Calculated properties

Compound	Symmetry	Theory	Remark	Result
TaNiRhCu	I-4m2	DFT (r2SCAN)	-	interband ε2 (3 eV) 18; interband ε2 (5 eV) 11
LaSc4Al5	P4/mmm	DFT (r2SCAN)	-	electrons per atom (filled shells, La 5d) 2.4; band centre from the Fermi level (filled shells, La 5d) -1.93 eV; electrons per atom (filled shells, La 4f) 0.2; band centre from the Fermi level (filled shells, La 4f) -0.99 eV; electrons per atom (filled shells, Sc 3d) 2.0; band centre from the Fermi level (filled shells, Sc 3d) -1.84 eV
BaTcO4I	C2/m	r2SCAN+rVV10	-	volume 24 Å³/atom
Ba4ZnIr3O12	R-3m	DFT (r2SCAN)	-	nearest neighbours (Ir–O) 1.94 Å; nearest neighbours (Zn–O) 2.09 Å; nearest neighbours (Ba–O) 2.89 Å
B2Cl4	Pbca	hybrid DFT (HSE06)	-	computed least direct gap 4.00 eV; computed band gap with spin-orbit coupling 4.00 eV
CuNpO2(TeO3)2	P-1	hybrid DFT (HSE06)	-	computed least direct gap 2.95 eV
Pt2Cm2O7	Fd-3m	DFT (r2SCAN)	-	nearest neighbours (Pt–O) 2.04 Å; nearest neighbours (Cm–O) 2.25 Å
Nd3ScO6	R-3	r2SCAN shifted to the HSE06 gap	4f levels left out	onset of direct absorption at 1 per μm 5.95 eV; computed onset above band gap 0.17 eV; onset of direct absorption at 10 per μm 6.05 eV; direct absorption at 589 nm 0.00 per μm; efficiency of an ideal solar cell 0.5 μm thick by direct absorption 0.0 %
Zn3Ga2Al2	P-1	DFT (r2SCAN)	-	elastic constant (C45) 18.2 GPa; elastic constant (C46) 0.6 GPa; elastic constant (C56) 0.2 GPa
Ba2Pt3CuZn4	P-4m2	DFT (r2SCAN)	-	states at the Fermi level 0.36 per eV per atom
LaSnBi3	Pbcm	r2SCAN+rVV10	-	plasma frequency 4.00 eV; rms Fermi velocity 7.13 ×10⁵ m/s; resistivity times mean free path 25.2 ×10⁻¹⁶ Ω m²; lowest plasma frequency 1.41 eV; highest plasma frequency 5.26 eV; resistivity times mean free path along best axis 15.5 ×10⁻¹⁶ Ω m²
RaIn2O4	P2_1/m	DFT (r2SCAN)	-	distance to the next valence band 0.00 eV